- baddeleyite-type HfO2, defect pair of a niobium-on-hafnium substitution and an yttrium-on-hafnium substitution (Nb_{Hf}–Y_{Hf}), ground-state structure at each charge state q: DFT-HSE06 (remark: its two charges lie on unlike sites or axes; not checked against measurements) transition level above valence band (0/-1) 4.02 eV, pressure coefficient of the transition level's height above the valence band (0/-1) 14 meV/GPa, pressure coefficient of the transition level's depth below the conduction band (0/-1) -13 meV/GPa